r2SCAN+rVV10 gives In2SiTe in I-42d an E_f of -0.14 eV per atom.
r2SCAN meta-GGA predicts that NbMoB in Cmcm has an E_f of -0.56 eV per atom.
r2SCAN meta-GGA gives Nb5Cu4Si4 in I4/m a bulk modulus of 194 GPa.
r2SCAN's bands fitted to HSE06's (with spin-orbit coupling) predicts that CuCd2AlS4 in I-4 (temperature: 600, bands: hse06, carriers: holes, doping: 19) has a HSE06+SOC band gap of the bands used of 2.20 eV.
PBEsol, on the structure from r2SCANh, of the electrons alone, at long wavelengths predicts that dolomite-type BaTi(BO3)2 in R-3 has a PBEsol refractive index of 2.036 and a PBEsol-calculated refractive-index anisotropy Δn of 0.261.
r2SCAN meta-GGA predicts that CaZn10Al2 (101) in Fmmm has a surface energy σ of 0.93 J/m^2.
r2SCAN meta-GGA predicts that YCu2Al in Fm-3m has a ρ_calc of 6.09 g/cc, a decomposition energy ΔEd (compound minus competing phases) of 53 meV/atom, a cohesive energy of the solid of 4.23 eV per atom and a DOS at EF of 0.34 per eV per atom.
r2SCAN+rVV10 gives chalcopyrite cadmium silicon arsenide a lattice thermal conductivity along the a axis at 300 K from the Boltzmann transport equation with r2SCAN of 7.89 W/mK, a BTE-calculated b-direction phonon thermal conductivity κph at 300 K in r2SCAN of 7.89 W/mK, a lattice thermal conductivity along the c axis at 300 K (BTE, r2SCAN) of 6.81 W/mK, a thermal-conductivity-weighted median phonon mean free path at 300 K from r2SCAN BTE calculations of 212.6 nm, an isotopically pure average lattice thermal conductivity at 300 K (r2SCAN, BTE) of 7.64 W/mK and a four-phonon scattering fraction for heat-carrying modes at 300 K from the Boltzmann transport equation with r2SCAN of 14.7 %.
r2SCAN meta-GGA predicts that Zr4RhSi in I422 has a net magnetization of 0.00 μ_B/atom.
Boltzmann equation in PET-OMat, on a structure that the potential relaxed and DFT didn't predicts that MgPdTe in F-43m (temperature: 300) has a mean ratio of phonon linewidth to phonon frequency at 300 K from the Boltzmann equation with MLIP force constants of 3.10 %, a ratio of coherences' conductivity κC to total lattice thermal conductivity at 300 K (Boltzmann equation, machine-learned force field) of 3.48 %, a fractional four-phonon scattering rate Γ4/Γ_tot of heat-carrying phonons at 300 K from the Boltzmann transport equation (BTE) using an ML interatomic potential of 20.2 % and a κ-weighted median phonon MFP (MLIP, BTE, 300 K) of 18.1 nm.
r2SCAN's bands fitted to HSE06's (with spin-orbit coupling) gives Ag2CdSiTe4 in I-4 a HSE06+SOC band gap of the bands used of 1.26 eV.
r2SCAN meta-GGA predicts that Rh4Zn3As in P4/mmm has a ρ_calc of 10.56 g/cc, a decomposition energy ΔEd (compound minus competing phases) of 33 meV/atom, a cohesive energy of the solid of 4.11 eV per atom and a DOS at EF of 0.25 per eV per atom.
r2SCAN meta-GGA predicts that Tb2MgGe3 in Pnma has a bulk modulus of 71 GPa.
Boltzmann equation in the hybrid HSE06 gives BiAl2S4 in P4/nnc a relative coherence contribution to the lattice thermal conductivity at 300 K (BTE, HSE06) of 5.68 %, a HSE06 Boltzmann-transport lattice thermal conductivity anisotropy (highest/lowest direction) at 300 K of 1.97, a HSE06 Boltzmann-transport lattice thermal conductivity κl along the poorest-conducting direction at 300 K of 3.78 W/mK, a mean relative phonon linewidth at 300 K (BTE, HSE06) of 1.85 %, an average κL at 300 K (HSE06, BTE) of 4.99 W/mK and an orientation-averaged phonon thermal conductivity at 300 K for a crystallite size of 20 nm, calculated with the HSE06 hybrid functional of 1.78 W/mK.
phonons alone in r2SCAN, at 300 K gives LaPd5 in Cmmm a conduction-electron mean free path at 300 K calculated with r2SCAN plus any correction for spin-orbit interaction of 19.7 nm and a phonon contribution to the electrical resistivity at 300 K at the r2SCAN level, with any spin-orbit coupling (SOC) correction included of 11.27 μΩ-cm.
r2SCAN+D4 predicts that ullmannite-type IrSbSe in P213 has an average volume per atom of 19.9 Å^3/atom.
r2SCAN+rVV10 gives Cd2Zn2TeSe3 in C2 an E_f of -0.70 eV per atom.
r2SCAN+U predicts that NiTiF6 in R-3 has a degree of cancellation of the positive thermal expansivity contribution by negative-γ phonon modes at T = 300 K (Hubbard-corrected r2SCAN) of 0.00 %, a maximum directional thermal expansion coefficient at 300 K (r2SCAN+U) of 46.7 ppm/°C, a lowest eigenvalue α_min of the thermal expansion tensor (r2SCAN+U, T = 300 K) of -4.2 ppm/°C and a r2SCAN+U linear CTE along the least expanding axis at 300 K of -4.2 ppm/°C.
r2SCANh predicts that BaYAgSe3 in Cmcm has a calculated band gap of 2.21 eV.
phonons alone in r2SCAN, at 300 K predicts that Ti2CN in R-3m has a conduction-electron mean free path at 300 K calculated with r2SCAN plus any correction for spin-orbit interaction of 7.0 nm and a ρph(300 K) of 12.98 μΩ-cm.
r2SCAN meta-GGA predicts that Na2VO3 in C2/c has a bulk modulus of 99 GPa.
Boltzmann equation in r2SCAN+rVV10 predicts that Ga2SnTe in I-42d has an off-diagonal share of the lattice thermal conductivity at 300 K from r2SCAN Boltzmann transport of 1.59 %, a r2SCAN Boltzmann-transport lattice thermal conductivity anisotropy (highest/lowest direction) at 300 K of 1.15, a worst-direction phonon thermal conductivity kph at 300 K (Boltzmann transport, r2SCAN) of 8.48 W/mK, a ⟨Γ/ω⟩ (phonon BTE, r2SCAN, 300 K) of 1.20 %, a r2SCAN BTE lattice thermal conductivity at 300 K, averaged over x, y and z of 9.33 W/mK and an orientationally averaged lattice contribution to the thermal conductivity for a crystallite size of 20 nm at 300 K (vdW-corrected r2SCAN) of 2.15 W/mK.
HSE06+D3 predicts that Ga2GeTe in I-42d has a calculated band gap of 1.27 eV.
DFT (PBEsol) predicts that CdI2-type tin(IV) selenide (carriers: electrons, per-atom: 0.1) has a superconducting transition temperature at a doping of 0.1 electrons per atom of 4.1 K, a superconducting critical temperature Tc at an electron doping of 0.1 per atom (anisotropic theory) of 4.4 K, a λep (electron-doped, 0.1 e⁻/atom) of 0.72 and an α²F-weighted log-average phonon energy with 0.1 extra electrons per atom of 10.0 meV.